Computed values

At the GGA-PBEsol level, a (100)-oriented orthorhombic CuInTe₂ surface (Pmn2₁, no. 31) (film thickness 4.4 Å) shows a surface energy of 0.28 J/m^2.
At the GGA-PBEsol level, the (010) surface of Pb4O2SBr2 (C2/m) (8.1 Å film) shows a surface energy of 0.37 J/m^2.
According to HSEsol, a (110)-oriented tetragonal Ag₅Al₂ surface (I4/mmm, no. 139) (film thickness 10.8 Å) (remark: doubtful: it includes the strain energy of another functional's geometry) has a surface energy of 1.09 J/m^2.
At the N12 level, the (100) surface of CaRuCuSi2 (I-4m2) (9.9 Å film) (remark: doubtful: it includes the strain energy of another functional's geometry) shows a surface energy of 1.64 J/m^2.
At the r²SCAN level, a (110)-oriented cubic Cs₂InCrI₆ surface (Fm3̄m, no. 225) (film thickness 8.3 Å) (remark: not the ground state) shows a surface energy of 0.13 J/m^2.
According to r2SCAN+SOC, a (001)-oriented tetragonal ScZr₈ surface (I4/mmm, no. 139) (film thickness 8.8 Å) (remark: doubtful: it includes the strain energy of another functional's geometry) has a surface energy of 1.48 J/m^2.
At the r²SCAN level, a (100)-oriented tetragonal La₄HfAs₅ surface (I4, no. 79) (film thickness 4.7 Å) shows a surface energy of 1.06 J/m^2.
According to GGA-PBEsol, the (110) surface of Ag4CuIn (P4/mmm) (6.3 Å film) has a surface energy of 1.02 J/m^2.
According to GGA-PBEsol, a (112̄0)-oriented hexagonal Co₃Ag surface (P6̄m2, no. 187) (film thickness 3.9 Å) has a surface energy of 2.06 J/m^2.
At the MS1 level, a (100)-oriented orthorhombic GaAl₂PSb₂ surface (Imm2, no. 44) (film thickness 8.4 Å) (remark: doubtful: it includes the strain energy of another functional's geometry) shows a surface energy of 0.63 J/m^2.
According to HSE, a (101̄0)-oriented trigonal Ca₂SnTe₃ surface (P3̄m1, no. 164) (film thickness 11.6 Å) has a surface energy of 0.64 J/m^2.
At the GGA-PBEsol level, a (110)-oriented tetragonal TiRh₂Al₃ surface (P4/mmm, no. 123) (film thickness 4.2 Å) shows a surface energy of 2.01 J/m^2.